CsPSO6 in #11 was studied in r2SCAN+rVV10, where its formation energy with respect to competing phases equals 61 meV atom⁻¹.
Within DFT-r2SCAN, Ba3Si2B6O16 in #2 is found to have a formation energy with respect to competing phases of -22 meV atom⁻¹.
KTlAl2O4 in #148 was studied in DFT-r2SCAN, where its formation energy with respect to competing phases equals 2 meV atom⁻¹.
Cs3RbAu4 in Pm-3m was studied in DFT-PBE, where its formation energy with respect to competing phases equals 28 meV atom⁻¹.
Within r2SCAN+U, MnFe2TcO6 in #7 is found to have a formation energy with respect to competing phases of 31 meV atom⁻¹.
Within DFT-PBE, HfTiNi2Si2 in #31 is found to have a formation energy with respect to competing phases of 9 meV atom⁻¹.
Within DFT-PBE, Ta4Os4Ir5Pt3 in P-42m is found to have a formation energy with respect to competing phases of 13 meV atom⁻¹.
Within DFT-PBE, Ca2Zr3Ni5Sb5 in #119 is found to have a formation energy with respect to competing phases of 5 meV atom⁻¹.